According to r²SCAN, a near-interface Si_C defect in SiO2/4H-SiC(11-20) (6.8 Å into the 4H-SiC from interface 1, at a site bonded to 4 Si, Fermi level at the VBM of 4H-SiC, against Si and graphite) (remark: one site in one model; not checked against measurements) has a formation energy (charge +1) of 4.21 eV and a formation energy (charge 0) of 4.24 eV. According to r2SCAN molecular dynamics, the recoil ejection of Cl from the surface of Si0.5Ge0.5 (100) (2×1) dimer-reconstructed surface, one H per dimer atom, partly Cl-substituted (4.9 Cl/nm² in place of H) (outermost Cl atom with 1 Cl-Ge bond to the surface, 3.997 eV recoil along the outward surface normal, 1.22 nm² cell, 0 K, single trajectory) has a force pulling the Cl back (at 13.2 fs) of 2.27 eV/Å, a force pulling the Cl back (at 26.4 fs) of 1.87 eV/Å, a force pulling the Cl back (at 41.8 fs) of 1.40 eV/Å, a force pulling the Cl back (at 63.8 fs) of 0.70 eV/Å and a force pulling the Cl back (at 90.2 fs) of 0.33 eV/Å. According to G0W0@ωB97X-D3(BJ)//ωB97X-D3(BJ), gaseous Si(OMe)3(OtBu) (name: (tert-butoxy)trimethoxysilane) has a binding energy of occupied level 19 (counted from the highest, with levels of like energy grouped) of 19.2 eV. At the r2SCAN+rVV10 level, a wurtzite Al0.67Sc0.33N(0001) thin-film capacitor with its top and bottom Mo(110) electrodes shorted together (8 cation planes thick, ordered alloy with zigzag chains of the rarer cation, bcc Mo strained to fit the film, abrupt single-domain model, polarized from bottom to top, with one N vacancy in the layer of cation plane 7 from the bottom, one per 83 Å², neutral cell, planes counted from the interface that the polarization points away from) (remark: not checked against measurements) shows a density of states at the Fermi level in cation plane 7 of 0.014 per eV per cation and a density of states at the Fermi level in cation plane 8 of 0.063 per eV per cation. At the r2SCAN-D4/SMD//B3LYP-D4 level, the aqueous cleavage of the B-O bond of B(OH)F-OSi(OH)3 (a cluster model of borosilicate glass) by HO2⁻ (keeping its O-O bond) (1 M etchant, 3 more waters treated explicitly, associative channel) (remark: this method missed its lab check; the change with temperature is unreliable) shows a log10 of the Eyring rate per bond in s⁻¹ (80 °C, 1 mol/L of etchant) of 1.5. According to HSE, oxygen vacancy (V_O) in the vicinity of the HfO2/Ge(001) interface (0.4 Å into the amorphous HfO2 from interface 1, the upper (001) face of Ge against HfO2, total charge 0, reaction: the O vacancy + H2 → 2 H on its cations) (remark: one path at one site in one model; the bonds that change differ from those named; not checked against measurements) has a forward barrier of 1.48 eV, a reverse barrier of 1.92 eV and a reaction energy (final less initial state) of -0.44 eV. According to LAK on r2SCAN geometries, a Zn atom (bonded to 4 O; 3.02 Å from the defect) at an O vacancy holding one H (charge +1; as H on metal; the missing O was bonded to 3 Ga; nearest metals Ga at 1.8 Å, Ga at 1.9 Å, Ga at 2.5 Å, Zn at 3.4 Å and Zn at 3.6 Å) in a-Ga-Zn-O (cation ratio Ga:Zn = 1:2) (remark: such values missed their lab check; a learned potential made the glass; includes a lasting rearrangement of the glass) has a quadrupole coupling C_Q of ⁶⁷Zn of 11.4 MHz. At the r²SCAN level, the phosphorus-nitrogen pair (P_In–N_P) in zinc-blende InP (charge 0, C3v symmetry, local vibrational mode: the 2nd highest of 7 found about its light atoms, 2-fold degenerate) (remark: further local modes may be missing) shows a harmonic wavenumber of 378 cm-1 and a harmonic wavenumber (64-site cell, one k-point) of 374 cm-1. At the RPBE on r2SCAN geometries level, an additional gallium atom in the amorphous Ta50C25N25 matrix (inserted into the largest voids, then relaxed, average over sites) (remark: not checked against measurements; a learned potential made the glass; the glass settled further at some sites) shows a solution energy (against bulk Ga) of 0.92 eV. At the B3LYP-D4/C-PCM level, INT3 of NH3-assisted hydrolysis of the Si-N bond in the Si₃N₄ cluster model Si(NHSiH3)(NH2)2-NH2 in aqueous solution (3 further explicit waters, etchant at 1 mol/L, associative path; at this point: adduct) shows a Si-N distance (bond to the leaving group) of 2.120 Å, a Si-O distance (new bond) of 1.732 Å and an angle between the new bond and the bond to the leaving group of 177 degrees. According to HSE06 on r2SCAN geometries, an O atom (bonded to 1 Ga and 3 Zn; 2.70 Å from the defect) at an O vacancy holding one H (charge +1; as H on metal; the missing O was bonded to 1 Ga and 3 Zn; nearest metals Ga at 1.7 Å, Zn at 2.0 Å, Zn at 2.1 Å, Zn at 2.6 Å and Zn at 3.4 Å) in non-crystalline In–Ga–Zn oxide with [In]:[Ga]:[Zn] = 1:3:6 (remark: such values missed their lab check; a learned potential made the glass; the sign means little, as η is near 1) has a quadrupole coupling C_Q of ¹⁷O of -2.37 MHz. According to ωB97X-D3(BJ), the product complex of the gas-phase protolysis Ru(CH2CHCH2)2(cod) + HCl → Ru(CH2CHCH2)(cod)Cl + CH3CHCH2 (singlet; cod: 1,5-cyclooctadiene) has a Ru-C distance (bond that the reaction breaks) of 2.38 Å, a Ru-C Mayer bond order (bond that the reaction breaks) of 0.86, a H-Cl distance (bond that the reaction breaks) of 2.60 Å, a H-Cl Mayer bond order (bond that the reaction breaks) of 0.00, a Ru-Cl distance (bond that the reaction forms) of 2.42 Å and a Ru-Cl Mayer bond order (bond that the reaction forms) of 0.82.